## Fm-3m TiN(100) on P21/c La2SiO5(010)
r2SCAN+rVV10 results
remark: this method failed a lab check: work of separation
W_sep: 1.03 J/m2

## cubic Pt(111)/tetragonal GeO2(110) junction, fit 3
r2SCAN+rVV10 results
remark: this method failed a lab check: work of separation
W_sep: 1.13 J/m2

## hexagonal Ta2AlC(0001)/tetragonal SrGa4(101) junction
r2SCAN+rVV10 results
W_sep: 3.49 J/m2
d_min (film–substrate): 2.68 Å
ΔΦ (Ta2AlC relative to SrGa4): 0.557 eV

## cubic AlSb(100)/cubic SrTiO3(100) junction
r2SCAN+rVV10 results
W_sep: 1.29 J/m2
d_min (film–substrate): 1.83 Å
interface dipole Δ: 1.11 eV

## cubic LaTe(100)/tetragonal BPO4(100) junction
r2SCAN+rVV10 results
d_min (film–substrate): 2.44 Å
interface dipole Δ: -1.55 eV

## 1L-HfS2 in contact with Pt3Sn(111)
r2SCAN+rVV10 results
unrelaxed work of separation W_sep: 0.674 J/m2
interlayer spacing at the contact: 2.70 Å
WF of the contact: 5.19 eV
ΔE_vac on adding the sheet: 0.0413 eV

## cubic CdSe(110)/tetragonal CdZnTe2(112) [zincblende (110)] junction
r2SCAN+rVV10 results
W_sep: 0.869 J/m2
d_min (film–substrate): 2.46 Å
interface dipole Δ: -0.0155 eV

## Fm-3m MgS(100) on R-3m TlBiS2(10-11), fit 2
r2SCAN+rVV10 results
W_sep: 0.332 J/m2
d_min (film–substrate): 2.69 Å
interface dipole Δ: 0.536 eV

## cubic Th3Sb4(110) deposited on cubic Ca3BiN(110)
r2SCAN+rVV10 with HSE06 band edges results
Ev(Th3Sb4) - Ev(Ca3BiN): 0.0685 eV
Ec(Th3Sb4) - Ec(Ca3BiN): -0.505 eV

## cubic AlAs(110)/tetragonal Rb2HgO2(001) junction, fit 2
r2SCAN+rVV10 results
W_sep: 0.181 J/m2
d_min (film–substrate): 3.66 Å
interface dipole Δ: 1.25 eV

## tetragonal Cu2ZnGeS4(001) deposited on monoclinic YTaO4(001)
r2SCAN+rVV10 with HSE06 band edges results
Ev(Cu2ZnGeS4) - Ev(YTaO4): 3.46 eV
Ec(Cu2ZnGeS4) - Ec(YTaO4): -0.516 eV

## Pbcn AlTaO4(001) on P42/mnm MgF2(101)
r2SCAN+rVV10 results
W_sep: 2.07 J/m2
d_min (film–substrate): 1.89 Å
interface dipole Δ: 0.860 eV

## hexagonal C(0001)/orthorhombic ScGe2(010) junction
r2SCAN+rVV10 results
W_sep: 0.765 J/m2
d_min (film–substrate): 2.55 Å
ΔΦ (C relative to ScGe2): 1.36 eV

## Pnma NdScO3(001) on P-4m2 AlGaAs2(112) [zincblende (110)], fit 4
r2SCAN+rVV10 results
W_sep: 1.72 J/m2
d_min (film–substrate): 1.77 Å
interface dipole Δ: -1.84 eV

## Ti-terminated PbTiO3(100) covered by Cu(111)
r2SCAN+rVV10 results
metal–substrate distance: 2.21 Å

## cubic Rb2PtCl6(111) deposited on rhombohedral Sb2TeSe2(0001)
r2SCAN+rVV10 with HSE06 band edges results
Ev(Rb2PtCl6) - Ev(Sb2TeSe2): -2.14 eV
Ec(Rb2PtCl6) - Ec(Sb2TeSe2): 0.372 eV